We ran rev-vdW-DF2 on the band of the C-O stretch of O bonded to C and Hf (mixed with the rock of CH3 bonded to C; the higher in wavenumber of 2 such; one mode per cell) at the reacting site after the step O-HfCl3* + iPrOH → O-HfCl2(OiPr)* + HCl (earlier: HfCl4 binds at O-H and loses Cl as HCl) on Q³ α-cristobalite SiO₂(101) surface (4.9 SiOH nm⁻²) (1.6 nm² surface cell) (remark: the product may have lower forms) and found that its mean internuclear distance r of the bonds taking part in the stretch is 1.427 Å.